Simulation summary

With r²SCAN+U, we obtain for WBO4 [I41/amd] a net magnetic moment μ of 0.00 μ_B/atom. With r²SCAN+rVV10, we obtain for MoB₂S₄ [R-3m, no. 166] a net magnetic moment μ of 0.00 μ_B/atom. With DFT-r2SCAN, we obtain for NaScTi₂O₆ [R-3, no. 148] a net magnetic moment μ of 0.00 μ_B/atom. With r²SCAN+rVV10, we obtain for Pb₄HfS₆ [R-3c, no. 167] a net magnetic moment μ of 0.00 μ_B/atom. With DFT-r2SCAN, we obtain for Zr₄Mo₃Re₃Tc₂ [P4/mmm, no. 123] a net magnetic moment μ of 0.00 μ_B/atom. With DFT-r2SCAN, we obtain for ordered W₀.₅Mo₀.₅ [Cmmm, no. 65] a net magnetic moment μ of 0.00 μ_B/atom. With r²SCAN+U, we obtain for K₁₄Cu₁₂O₁₃ [Pm-3m, no. 221] a net magnetic moment μ of 0.00 μ_B/atom. Calculations on BaMgBiH [P4/nmm] with DFT-r2SCAN yield a net magnetic moment μ of 0.00 μ_B/atom. Calculations on Li₂Mn₂OF₆ [P-1, no. 2] with r²SCAN+U (remark: the magnetic order is undecided) yield a net magnetic moment μ of 0.73 μ_B/atom. Calculations on orthorhombic GdScO₃ with DFT-r2SCAN yield a net magnetic moment μ of 0.00 μ_B/atom. Calculations on AgSnSbSe3 [P3m1] with r²SCAN+rVV10 yield a net magnetic moment μ of 0.00 μ_B/atom. With DFT-r2SCAN, we obtain for ScAsS [P3m1, no. 156] a net magnetic moment μ of 0.00 μ_B/atom. Calculations on WCoPt [Imm2, no. 44] with DFT-PBEsol yield a net magnetic moment μ of 0.00 μ_B/atom. With DFT-r2SCAN, we obtain for ScZr₂N₃ [P-3m1, no. 164] a net magnetic moment μ of 0.00 μ_B/atom. Calculations on La₂BiTe [R-3m, no. 166] with r²SCAN+rVV10 yield a net magnetic moment μ of 0.00 μ_B/atom. With DFT-r2SCAN, we obtain for SrAlNbO₅ [C2/c, no. 15] a net magnetic moment μ of 0.00 μ_B/atom. Calculations on Sc3SbSe6 [C2/m] with DFT-HSE06 yield a net magnetic moment μ of 0.00 μ_B/atom. Calculations on Ac₂Ti₂O₇ [Pnma, no. 62] with DFT-r2SCAN yield a net magnetic moment μ of 0.00 μ_B/atom. Calculations on LiAu₄ [I4/m, no. 87] with DFT-PBEsol yield a net magnetic moment μ of 0.00 μ_B/atom. With DFT-PBEsol, we obtain for TaReN₂ [P-6m2, no. 187] a net magnetic moment μ of 0.00 μ_B/atom. Calculations on Bi₂Nb₉O₇ [I4mm, no. 107] with DFT-r2SCAN (remark: the magnetic order is undecided) yield a net magnetic moment μ of 0.03 μ_B/atom. With r²SCANh, we obtain for NbVO4 [P2/c] a net magnetic moment μ of 0.00 μ_B/atom. Calculations on ThHfSnO₆ [Pna2₁, no. 33] with DFT-r2SCAN yield a net magnetic moment μ of 0.00 μ_B/atom. Calculations on BaPd₄Sb₄ [Cmcm, no. 63] with DFT-r2SCAN yield a net magnetic moment μ of 0.00 μ_B/atom. Calculations on LiVO₃ [P2₁, no. 4] with DFT-r2SCAN yield a net magnetic moment μ of 0.00 μ_B/atom. With r²SCAN+rVV10, we obtain for Na₃Nb₃MoTe₈ [P6₃/mmc, no. 194] a net magnetic moment μ of 0.00 μ_B/atom. Calculations on Ca6FeN5 [Pnma] with DFT-r2SCAN yield a net magnetic moment μ of 0.00 μ_B/atom. Calculations on W₃O₅(PO₄)₂ [P2₁/c, no. 14] with r²SCAN+rVV10 (remark: the magnetic order is undecided) yield a net magnetic moment μ of 0.08 μ_B/atom. Calculations on Al₄Rh₂O₉ [P-3c1, no. 165] with DFT-r2SCAN yield a net magnetic moment μ of 0.00 μ_B/atom. With DFT-r2SCAN, we obtain for CsHf6O2(CN2)3F15 [P3m1] a net magnetic moment μ of 0.00 μ_B/atom. Calculations on ZnMn₃Al₈O₁₆ [P-4m2, no. 115] with r²SCAN+U (remark: the magnetic order is undecided) yield a net magnetic moment μ of 0.18 μ_B/atom. Calculations on Li2Te [P4/nmm] with DFT-r2SCAN yield a net magnetic moment μ of 0.00 μ_B/atom.